Calculated properties

We ran PBE on PbSnSTe (Pmm2) and found that its formation energy is -0.35 eV per atom.
Experiment gives CrN (Fm-3m) a formation enthalpy of -117.2 kJ/mol (298 K). When rock-salt CrN (Fm-3m) is calculated with PET-OMat-S (machine-learned potential) (remark: not the ground state), the formation energy is -0.44 eV per atom.
When BiSbTe3 (Pmc2_1) is calculated with PET-OMAD-S+D3(BJ) (machine-learned potential), the formation energy is -0.13 eV per atom.
When In2Fe3Ba3 (P6_3/mmc) is calculated with PBE, the formation energy is 0.12 eV per atom.